When Mg₅AsP₇ (Cm) is calculated with r2SCAN, the average Mg-site bond length (first coordination sphere) is 2.807 Å.